## monoclinic P21/c Hf₀.₅Zr₀.₅O₂ with 6.25% cation-site Er doping and 1.56% of O sites vacant for charge compensation, stress-free, one quasi-random Hf15Zr15Er2O63 cell
LDA results
mean static permittivity (at fixed strain): 18.0
lowest principal static permittivity (at fixed strain): 15.2
middle principal static permittivity (at fixed strain): 18.6
highest principal static permittivity (at fixed strain): 20.2

## monoclinic P21/c Hf₀.₅Zr₀.₅O₂ with 6.25% cation-site Er doping and 1.56% of O sites vacant for charge compensation, clamped to the polar phase's (111) plane at 0% biaxial strain, in its own lowest orientation, one quasi-random Hf15Zr15Er2O63 cell
PBEsol results
remark: not checked against measurements; the monoclinic phase is strongly distorted
mean static permittivity (at fixed strain): 25.1
static permittivity normal to the film (at fixed strain, with its long axis at about 55° to the film's normal, its twofold axis at about 55° to the film's normal and the normal within its acute angle): 23.6
mean optical permittivity: 5.05
lowest principal static permittivity (at fixed strain): 17.9
middle principal static permittivity (at fixed strain): 24.0
highest principal static permittivity (at fixed strain): 33.5

## monoclinic (P21/c) HfO2 with Si on 9.38% of the cation sites, stress-free, one quasi-random Hf29Si3O64 cell
PBEsol results
mean static permittivity (at fixed strain): 18.1
lowest principal static permittivity (at fixed strain): 15.6
middle principal static permittivity (at fixed strain): 18.1
highest principal static permittivity (at fixed strain): 20.6

## polar orthorhombic (Pca21) Hf0.5Zr0.5O2 with Gd on 12.5% of the cation sites, Ce on 6.25% of the cation sites and compensating vacancies on 3.12% of the O sites, stress-free, one quasi-random Hf13Zr13Gd4Ce2O62 cell
r2SCAN+rVV10 results
remark: the polar phase is strongly distorted; a more distorted form of the stress-free polar phase is lower; linear only in small fields
mean static permittivity (at fixed strain): 38.1
static permittivity along the long axis a (at fixed strain): 24.4
static permittivity along b (at fixed strain): 32.3
static permittivity along the polar axis c (at fixed strain): 57.5

## polar Pca2₁ HfO₂ containing Sb on 18.8% of cation sites together with compensating O-site vacancies on 4.69% of O sites, stress-free, one quasi-random Hf26Sb6O61 cell
r2SCAN results
mean static permittivity (at fixed strain): 24.6
static permittivity along the long axis a (at fixed strain): 22.0
static permittivity along b (at fixed strain): 25.8
static permittivity along the polar axis c (at fixed strain): 26.2

## t-HfO₂ (space group P42/nmc) co-doped with 12.5% Y and 6.25% Ti on cation sites plus 3.12% compensating V_O per O site, stress-free, one quasi-random Hf26Y4Ti2O62 cell
PBEsol results
remark: the same calculation in r2SCAN+rVV10 missed its lab check; the tetragonal cell is distorted, and is tetragonal only on average
mean static permittivity (at fixed strain): 30.3
lowest principal static permittivity (at fixed strain): 27.1
middle principal static permittivity (at fixed strain): 30.9
highest principal static permittivity (at fixed strain): 33.0

## Ge-alloyed polar Pca2₁ ZrO₂ with Ge on 6.25% of cation sites, (111) film at +1% biaxial strain, one quasi-random Zr30Ge2O64 cell
PBEsol results
remark: not checked against measurements
mean static permittivity (at fixed strain): 28.8
static permittivity normal to the film (at fixed strain): 29.5
mean optical permittivity: 5.45
static permittivity along the long axis a (at fixed strain): 21.9
static permittivity along b (at fixed strain): 31.9
static permittivity along the polar axis c (at fixed strain): 32.7

## monoclinic (P21/c) HfO2 with Er on 6.25% of the cation sites and compensating vacancies on 1.56% of the O sites, clamped to the polar phase's (111) plane at 0% biaxial strain, in its own lowest orientation, one quasi-random Hf30Er2O63 cell
PBEsol results
remark: not checked against measurements; the monoclinic phase is strongly distorted
mean static permittivity (at fixed strain): 24.0
static permittivity normal to the film (at fixed strain, with its long axis at about 55° to the film's normal, its twofold axis at about 55° to the film's normal and the normal within its acute angle): 22.0
mean optical permittivity: 4.88
lowest principal static permittivity (at fixed strain): 16.5
middle principal static permittivity (at fixed strain): 22.7
highest principal static permittivity (at fixed strain): 32.9

## a (100) superlattice of anatase TiO2 and ZrO2, 1 and 1 cation planes in turn, stress-free, space group P21/m, the ideal anatase cell's axes, single domain at 0 K and fixed strain
LDA results
remark: the same calculation in r2SCAN+rVV10 missed its lab check
mean static permittivity: 27.4
static permittivity normal to the layers: 24.9
static permittivity along a: 25.4
static permittivity along b: 38.5
static permittivity along c: 18.2

## P42/nmc-phase ZrO₂ whose cation sites are 3.12% Ba and whose O sites are 1.56% vacant, the vacancies compensating the dopant, clamped to the polar phase's (001) plane at +1% biaxial strain, in its own lowest orientation, one quasi-random Zr31BaO63 cell
PBEsol results
remark: the same calculation in r2SCAN+rVV10 missed its lab check; the tetragonal cell is distorted, and is tetragonal only on average; linear only in small fields
mean static permittivity (at fixed strain): 35.1
static permittivity normal to the film (at fixed strain, with its fourfold axis in the film's plane): 39.0
lowest principal static permittivity (at fixed strain): 20.8
middle principal static permittivity (at fixed strain): 39.0
highest principal static permittivity (at fixed strain): 45.4

## Pca2₁ Hf₀.₅Zr₀.₅O₂ with La on 6.25% and P on 6.25% of the cation sites, stress-free, one quasi-random Hf14Zr14La2P2O64 cell
HSE06 results
remark: the polar phase is strongly distorted; a more distorted form of the stress-free polar phase is lower; linear only in small fields
mean static permittivity (at fixed strain): 36.4
static permittivity along the long axis a (at fixed strain): 21.1
static permittivity along b (at fixed strain): 32.8
static permittivity along the polar axis c (at fixed strain): 55.3

## rutile-type TiO₂, (100) film at 0% biaxial strain, space group P42/mnm, the ideal rutile cell's axes, single domain at 0 K and fixed strain
LDA results
remark: the same calculation in r2SCAN+rVV10 missed its lab check; undoped rutile TiO2 comes out much too soft
mean static permittivity: 242
static permittivity normal to the film: 195
static permittivity along a: 195
static permittivity along b: 196
static permittivity along c: 336

## perovskite-type CaTiO₃ with 2 N and 1 vacancy, both on the O sublattice, per 8 formula units, lowest arrangement found, stress-free, space group P1, pseudocubic axes a ≤ b ≤ c, single domain at 0 K and fixed strain
LDA results
remark: the same calculation in r2SCAN+rVV10 missed its lab check; the cell is polar, so this may be a frozen ferroelectric's response; r2SCAN+rVV10 overestimates undoped CaTiO3's permittivity
mean static permittivity: 111
static permittivity along a: 90.9
static permittivity along b: 82.3
static permittivity along c: 161

## monoclinic P21/c HfO₂ with 12.5% cation-site Y doping and 3.12% of O sites vacant for charge compensation, stress-free, one quasi-random Hf28Y4O62 cell
r2SCAN results
mean static permittivity (at fixed strain): 17.5
lowest principal static permittivity (at fixed strain): 15.1
middle principal static permittivity (at fixed strain): 17.8
highest principal static permittivity (at fixed strain): 19.4

## polar Pca2₁ Hf₀.₅Zr₀.₅O₂ containing Pb on 9.38% of cation sites together with compensating O-site vacancies on 4.69% of O sites, stress-free, one quasi-random Zr15Hf14Pb3O61 cell
HSE06 results
mean static permittivity (at fixed strain): 26.5
static permittivity along the long axis a (at fixed strain): 22.6
static permittivity along b (at fixed strain): 25.2
static permittivity along the polar axis c (at fixed strain): 31.6

## HfO₂ (monoclinic, P21/c), clamped to the polar phase's (111) plane at +1% biaxial strain, in its own lowest orientation
r2SCAN+rVV10 results
remark: not checked against measurements
mean static permittivity (at fixed strain): 18.3
static permittivity normal to the film (at fixed strain, with its long axis at about 55° to the film's normal, its twofold axis at about 55° to the film's normal and the normal within its obtuse angle): 19.7
mean optical permittivity: 4.74
lowest principal static permittivity (at fixed strain): 15.8
middle principal static permittivity (at fixed strain): 19.0
highest principal static permittivity (at fixed strain): 20.2

## Al,Si-codoped polar orthorhombic (Pca2_1) Hf₀.₅Zr₀.₅O₂ with Al on 12.5% and Si on 6.25% of the cation sites and compensating vacancies on 3.12% of the O sites, stress-free, one quasi-random Hf13Zr13Al4Si2O62 cell
HSE06 results
remark: the polar phase is strongly distorted
mean static permittivity (at fixed strain): 23.9
static permittivity along the long axis a (at fixed strain): 19.9
static permittivity along b (at fixed strain): 25.0
static permittivity along the polar axis c (at fixed strain): 26.9

## Pca2₁ Hf₀.₅Zr₀.₅O₂ with Gd on 12.5% and Nb on 12.5% of the cation sites, stress-free, one quasi-random Hf12Zr12Gd4Nb4O64 cell
r2SCAN results
mean static permittivity (at fixed strain): 27.7
static permittivity along the long axis a (at fixed strain): 22.5
static permittivity along b (at fixed strain): 30.0
static permittivity along the polar axis c (at fixed strain): 30.5

## Si-alloyed polar Pca2₁ HfO₂ with Si on 6.25% of cation sites, (111) film at 0% biaxial strain, one quasi-random Hf30Si2O64 cell
r2SCAN results
remark: not checked against measurements
mean static permittivity (at fixed strain): 24.3
static permittivity normal to the film (at fixed strain): 24.4
mean optical permittivity: 4.61
static permittivity along the long axis a (at fixed strain): 18.8
static permittivity along b (at fixed strain): 26.7
static permittivity along the polar axis c (at fixed strain): 27.3

## perovskite polymorph of NaTaO₃, (001) film at +3% biaxial strain, space group Cc, pseudocubic axes a ≤ b, single domain at 0 K and fixed strain
PBEsol results
remark: the same calculation in r2SCAN+rVV10 missed its lab check; a very soft mode makes the permittivity uncertain normal to the film; the cell is polar, so this may be a frozen ferroelectric's response; the soft mode is very sensitive to the pseudopotentials
mean static permittivity: 62.6
static permittivity normal to the film: 62.2
static permittivity along a: 62.2
static permittivity along b: 63.3
static permittivity along c: 62.2

## polar Pca2₁ ZrO₂ containing Sr on 3.12% of cation sites together with compensating O-site vacancies on 1.56% of O sites, (001) film at 0% biaxial strain, one quasi-random Zr31SrO63 cell
LDA results
remark: not checked against measurements
mean static permittivity (at fixed strain): 24.8
static permittivity normal to the film (at fixed strain): 26.8
mean optical permittivity: 5.43
static permittivity along the long axis a (at fixed strain): 21.4
static permittivity along b (at fixed strain): 26.2
static permittivity along the polar axis c (at fixed strain): 26.8

## P21/c monoclinic phase of ZrO₂ with Y dopants on 6.25% of cation sites and Nb co-dopants on 6.25%, clamped to the polar phase's (001) plane at -2% biaxial strain, in its own lowest orientation, one quasi-random Zr28Y2Nb2O64 cell
PBEsol results
remark: not checked against measurements
mean static permittivity (at fixed strain): 20.3
static permittivity normal to the film (at fixed strain, with its long axis along the film's normal and its twofold axis in the film's plane): 16.8
mean optical permittivity: 5.39
lowest principal static permittivity (at fixed strain): 16.6
middle principal static permittivity (at fixed strain): 21.5
highest principal static permittivity (at fixed strain): 22.6

## monoclinic P21/c ZrO₂ with 6.25% cation-site La doping and 1.56% of O sites vacant for charge compensation, clamped to the polar phase's (001) plane at -2% biaxial strain, in its own lowest orientation, one quasi-random Zr30La2O63 cell
r2SCAN results
remark: not checked against measurements
mean static permittivity (at fixed strain): 20.1
static permittivity normal to the film (at fixed strain, with its long axis along the film's normal and its twofold axis in the film's plane): 17.4
mean optical permittivity: 4.87
lowest principal static permittivity (at fixed strain): 17.1
middle principal static permittivity (at fixed strain): 21.2
highest principal static permittivity (at fixed strain): 21.9

## cation-anion co-doped m-HfO₂ (P21/c), Ta on 12.5% of cation sites, N on 6.25% of anion sites, stress-free, one quasi-random Hf28Ta4O60N4 cell
r2SCAN+rVV10 results
mean static permittivity (at fixed strain): 18.8
lowest principal static permittivity (at fixed strain): 15.2
middle principal static permittivity (at fixed strain): 20.3
highest principal static permittivity (at fixed strain): 20.9